A neutral Ga-on-Al antisite in InGa2AlO6 (space group R3) (40-atom cell, from the pure elements) was studied in GGA-PBE, where its defect formation energy equals 2.91 eV.
Within GGA-PBE, a neutral vacant Zr site in Zr$_3$PbO$_4$F$_6$ (space group Fm$\bar{3}$m, cubic) (28-atom cell) is found to have a calculated largest spacing between adjacent energy levels near the Fermi level of 2.696 eV and a calculated energy gap between occupied and unoccupied states of 0.066 eV.
Within GGA-PBE, the (001) surface of Ti2NbN3 (space group I4/mmm) (6.5 Å film) is found to have a work function Φ of 3.05 eV.
A neutral vacant Te site (next to 4 Zn) in Zn$_2$CdTe$_3$ (space group P3m1, trigonal) (24-atom cell, from the pure elements) was studied in r²SCAN, where its defect formation energy equals 3.30 eV.